Simulation summary

substitutional S on the Ir site at the Σ3 (111)[1-10] symmetric tilt grain boundary of CsCl-type IrAl, substituting on the most open Ir site, one solute atom per 0.62 nm² | r2SCAN (remark: not checked against measurements; the solute relaxes over 1 Å off that site) | energy of the segregated solute minus that of the solute on a substitutional site in bulk IrAl: -2.57 eV